Computed values

r2SCAN+D3(BJ) run on InGeS3 (space group P-31m, trigonal), freestanding sheet, 1-layer-thick film finished: E_form = -0.58 eV per atom
HSE06 run on Sc2Bi2Sb2Te9, neutral Te vacancy defect (site 3 of 9) in a sheet, supercell size: 30 atoms, reference: pure elements (remark: doubtful: it includes the strain energy of another functional's geometry) finished: defect formation enthalpy ΔHf = 2.13 eV